Simulation summary

HgZn$_{3}$Se$_{2}$Te$_{2}$ in #160, +1% axial strain in the [1-100] direction / r2SCAN+D3(BJ) / V/N: 27 Å³/atom